r²SCAN predicts that tetragonal Cs2Rb2OIBr (space group I4mm, #107) has a density of 3.775 g/cm^3, a mean nearest-neighbor separation of 3.048 angstrom, a unit-cell edge length a of 5.600 angstrom, a unit-cell parameter c of 18.50 angstrom, an avg. distance from Br to its 9 NNs of 3.840 angstrom and an avg. distance from I to its 9 NNs of 3.903 angstrom. HSE06 predicts that SrFeCoP2 (space group I-4m2) has an average DOS within approximately ±0.2 eV of the Fermi level of 0.254 states/eV per atom, an isotropic shear modulus μ (Hill approximation) of 70.91 GPa, a Hill Young's modulus EH of 173.3 GPa, an elastic modulus C11 of 265.4 GPa, an elastic modulus C12 of 54.75 GPa and an elastic modulus C13 of 58.30 GPa.